Calculations on niobium at the tin position in Ba₂ZrSnO₆ (Fm-3m, No. 225) (substituted fraction x = 1/4) with r2SCAN+D3(BJ)-ATM yield a net μ_spin per cell of 1 μB and a max. atomic spin moment m_s of 0.379 μB.

With PBE, we obtain for a neutral Mn vacancy in LiMn2InTe4 (I-42m) (32-atom cell) a net μ_spin per cell of 3 μB and a max. atomic spin moment m_s of 4.024 μB.

With RPBE, we obtain for a neutral native tantalum interstitial in Na₂TaNbO₆ (R3, No. 146) (supercell size: 40 atoms) a net μ_spin per cell of 1 μB and a max. atomic spin moment m_s of 0.673 μB.

Calculations on a neutral vacancy on the zinc sublattice (site 2 of 2) in MgZn₂O₃ (P3m1, No. 156) (+0.75% equibiaxial strain in (0001) ∥ cubic {111}, supercell size: 24 atoms) with PBE yield a net μ_spin per cell of 1.997 μB and a max. atomic spin moment m_s of 0.369 μB.